Calculated properties

Calculations on rock salt AgCl [Fm-3m] (+1.6% biaxial strain in the (111) plane) with PBE+D3(BJ) (remark: doubtful) yield a hole effective mass (harmonic mean over directions) of 0.680 mₑ. Calculations on Ge2ZrTiO6 [P4mm] with LDA yield a hole effective mass (harmonic mean over directions) of 0.618 mₑ. Calculations on SnWO5 [Pm] (-0.8% biaxial strain in the (001) plane) with GGA-PBE (remark: doubtful) yield a hole effective mass (harmonic mean over directions) of 2.132 mₑ. Calculations on Na2MnCl4 [Pbam] with GGA-PBE yield a hole effective mass (harmonic mean over directions) of 2.761 mₑ and a largest atomic spin magnetic moment of 4.465 μB.